DFT results

| Formula | System | Method | Remark | Thermochemical threshold energy at 0 K [eV] |
|---|---|---|---|---|
| gas-phase ion-pair formation e⁻ + SiH2Et2 → SiHEt2⁺ + H⁻ + e⁻ | - | r²SCAN-D4//ωB97X-D3(BJ) | not checked against measurements | 9.67 |
| the gas-phase ion-pair formation e⁻ + SiHF2Cl → SiHFCl⁺ + F⁻ + e⁻ | - | PBE0-D3(BJ)//ωB97X-D3(BJ) | not checked against measurements | 11.48 |
| gas-phase dissociative electron attachment e⁻ + InH2(OMe) → InH(OMe)⁻ + H | - | CCSD(T)//ωB97X-D3(BJ) | not checked against measurements | 1.08 |
| gas-phase dissociative electron attachment e⁻ + TeMe(SH) → TeMe⁻ + SH | - | r²SCAN-D4//ωB97X-D3(BJ) | not checked against measurements | 0.57 |
| gas-phase dissociative ionization e⁻ + AlMe(NiPr2) → AlMe⁺ + NiPr2 + 2 e⁻ | - | PBE0-D3(BJ)//ωB97X-D3(BJ) | not checked against measurements | 9.99 |
| gas-phase dissociative electron attachment e⁻ + GaH(OMe)2 → GaH(OMe) + OCH3⁻ | - | PBE0-D3(BJ)//ωB97X-D3(BJ) | not checked against measurements | 2.25 |
| the gas-phase dissociative ionization e⁻ + C2H → CH⁺ + C + 2 e⁻ | parent molecule: ethynyl radical | CCSD(T)//ωB97X-D3(BJ) | not checked against measurements | 18.10 |
| gas-phase dissociative electron attachment e⁻ + RuCpMe → RuMe⁻ + Cp | - | PBE0-D3(BJ)//ωB97X-D3(BJ) | not checked against measurements | 3.09 |
| gas-phase ion-pair formation e⁻ + CoCp(CO)(PH3) → CoCp(CO)⁻ + PH3⁺ + e⁻ | - | ωB97M-V//ωB97X-D3(BJ) | not checked against measurements; the double hybrid and the other functionals disagree; spin-contaminated | 9.73 |
| dissociative electron ionisation of an isolated NbO(NH2)3 molecule into Nb(NH2)3⁺, atomic oxygen and 2 outgoing electrons | - | PBE0-D3(BJ)//ωB97X-D3(BJ) | not checked against measurements; a structure keeps a stray imaginary mode | 13.45 |
| gas-phase dissociative electron attachment e⁻ + Mo(PhEt) → Mo⁻ + PhEt | PhEt: ethylbenzene | ωB97M-V//ωB97X-D3(BJ) | not checked against measurements | 0.61 |
| gas-phase dissociative ionization e⁻ + GeH3(iBu) → GeH3⁺ + iBu + 2 e⁻ | - | ωB97M-V//ωB97X-D3(BJ) | not checked against measurements | 11.09 |
| the gas-phase dissociative ionization e⁻ + Mo(NH2)4 → Mo(NH2)3 + NH2⁺ + 2 e⁻ | - | ωB97M-V//ωB97X-D3(BJ) | not checked against measurements | 14.11 |
| gas-phase ion-pair formation e⁻ + GaMeF → GaF⁺ + CH3⁻ + e⁻ | - | B2GP-PLYP-D3(BJ)//ωB97X-D3(BJ) | not checked against measurements | 11.26 |
| gas-phase ion-pair formation e⁻ + InH(OiPr) → InH⁻ + OiPr⁺ (rearranged) + e⁻ | - | CCSD(T)//ωB97X-D3(BJ) | not checked against measurements | 7.31 |
| electron-attachment-induced cleavage of vapor-phase SiHCl into neutral SiCl and the atomic hydrogen anion | - | B2GP-PLYP-D3(BJ)//ωB97X-D3(BJ) | not checked against measurements | 2.50 |
| gas-phase dissociative electron attachment e⁻ + As(OEt)3 → As(OEt)2⁻ + OEt | - | PBE0-D3(BJ)//ωB97X-D3(BJ) | not checked against measurements; a structure keeps a stray imaginary mode | 2.19 |
| dissociative electron ionisation of an isolated InHF2 molecule into InF2⁺, atomic hydrogen and 2 outgoing electrons | - | PBE0-D3(BJ)//ωB97X-D3(BJ) | not checked against measurements | 11.81 |
| dissociative electron attachment to gas-phase CuF(NH2) producing CuF⁻ and NH2 | - | B2GP-PLYP-D3(BJ)//ωB97X-D3(BJ) | not checked against measurements; the double hybrid and the other functionals disagree | 0.58 |
| gas-phase dissociative electron attachment e⁻ + AlH(SiMe3) → AlH⁻ + SiMe3 | - | ωB97M-V//ωB97X-D3(BJ) | not checked against measurements | 1.33 |
| gas-phase dissociative electron attachment e⁻ + Hacac → CH3C(CH)OH + CH3CO⁻ | parent molecule: acetylacetone (enol) | B2GP-PLYP-D3(BJ)//ωB97X-D3(BJ) | not checked against measurements | 4.39 |
| dissociative electron ionisation of an isolated Ge2H6 molecule into GeH2(GeH3)⁺, atomic hydrogen and 2 outgoing electrons | - | r²SCAN-D4//ωB97X-D3(BJ) | not checked against measurements | 10.97 |
| electron-impact ion-pair formation from gas-phase CFBrI2 giving CFBrI⁺ and I⁻ | - | ωB97M-V//ωB97X-D3(BJ) | not checked against measurements | 6.65 |
| gas-phase dissociative ionization e⁻ + SnMe2Br → SnMeBr⁺ + CH3 + 2 e⁻ | - | r²SCAN-D4//ωB97X-D3(BJ) | not checked against measurements | 9.59 |